crystal; space group; case; theory; remark; DOS near E_F (about ±0.4 eV) [states/eV per atom]
Ag3Cu3Sn2; Pmm2; In substituting for Sn (site 2 of 2), 25% In; DFT-r2SCAN; doubtful; 0.231